Calculated properties

[r²SCAN+rVV10] Cs2IrBr4Cl2 (I4/mmm): m(Ir) = 0.54 Bohr magnetons, m(Br) = 0.04 Bohr magnetons
[r²SCAN] YMnRh2 (Fm-3m, No. 225): m(Y) = -0.09 Bohr magnetons, m(Mn) = 4.13 Bohr magnetons, m(Rh) = 0.40 Bohr magnetons